In the lab, CdI2 (P-3m1) shows a formation enthalpy of -48 kcal/mol (CdI2 type, 298 K). 2H-CdI2 in P-3m1 was studied in PBEsol+D3(BJ), where its formation enthalpy equals -1.02 eV per atom.
When Co (fcc, Fm-3m) is measured, the vacancy formation energy is 1.25 eV (polycrystal, 833 to 1333 K, inferred from quenched-in internal friction, attribution to single vacancies uncertain, quenching). Within DFT (PBEsol), the neutral V_{Co} defect in fcc cobalt (27-atom cell, chemical potentials of the pure elements) (remark: doubtful: it includes the strain energy of another functional's geometry) is found to have an energy of formation of 2.16 eV.